[LDA] MnPtGe (space group P6_3/mmc) (remark: without LO-TO splitting): maximum zone-center phonon frequency (no LO-TO splitting) = 244 1/cm
[rVV10] Sn3HfSSe7 (space group Cm) (remark: without LO-TO splitting): maximum zone-center phonon frequency (no LO-TO splitting) = 288 1/cm
[PBEsol] Nb3W2Mo4 (space group P-3m1) (remark: without LO-TO splitting): maximum zone-center phonon frequency (no LO-TO splitting) = 258 1/cm
[SevenNet-0+D3(BJ) (machine-learned potential)] C6H18B3Cl6N3Pb3 (space group R3c) (remark: without LO-TO splitting): maximum zone-center phonon frequency (no LO-TO splitting) = 3334 1/cm
[LDA] Ti3Ga2 (space group P4/mbm) (remark: without LO-TO splitting): maximum zone-center phonon frequency (no LO-TO splitting) = 346 1/cm
[PET-OMat-S (machine-learned potential)] Zr4RuAu (space group P4/mmm) (remark: without LO-TO splitting): maximum zone-center phonon frequency (no LO-TO splitting) = 218 1/cm
[SevenNet-l3i5 (machine-learned potential)] Ag2ZnGeS2Se2 (space group Fmm2) (remark: without LO-TO splitting): maximum zone-center phonon frequency (no LO-TO splitting) = 310 1/cm
[SevenNet-l3i5 (machine-learned potential)] Cu7Au (space group P-6m2) (remark: without LO-TO splitting): maximum zone-center phonon frequency (no LO-TO splitting) = 233 1/cm